First-principles data

When Mg4ScAg3 (space group Im-3m) is calculated with LDA (VWN) (remark: doubtful: it includes the strain energy of another functional's geometry), the energy of mixing ΔE_mix (reference states: MgSc and MgAg, both in space group Pm-3m) is 120.4 meV per atom.